| Formula | Functional | Remark | Result |
|---|---|---|---|
| Im-3m V(100) on top of Fm-3m YSb(100) | r²SCAN+rVV10 | - | work of separation 2.84 J/m²; shortest distance across 2.85 Å; contact potential -0.337 eV |
| P63/mmc V2GaC(0001) on Fd-3m Ge(111) | r²SCAN+rVV10 | this method failed a lab check: work of separation | work of separation 3.11 J/m² |
| interface of Al0.125Ga0.875N with Al0.9375Ga0.0625N (substrate: AlN(0001)) | HSE06 + spin-orbit coupling | - | electron barrier from the first layer into the second 1.15 eV; calculated first layer's gap 3.58 eV; calculated second layer's gap 5.47 eV |
| Fm-3m Ag(100) on top of Fm-3m KH(100) | r²SCAN+rVV10 | this method failed a lab check: work of separation | work of separation 0.558 J/m² |